Calculated properties

r2SCAN on r2SCAN+rVV10 geometries gives a Br atom (in Br3Si; bonded to Si, and to Al of the surface; one of 3 alike) of reacted SiBr4 (split into Br3Si (on Al and O) and Br (on Al)) on bare α-Al2O3(0001) (coverage 0.73 per nm²) (remark: other products may be lower) a Bader charge on Br in the ground state of -0.67 e, a Br Bader charge (core-hole state, incl. hole charge) of 0.04 e, a number of electrons gained by the adsorbate on core-hole formation from Bader analysis, which overestimates the charge transfer of 0.19 and an initial-state ΔBE(Br 3d5/2) range across like atoms (max − min) of 0.07 eV.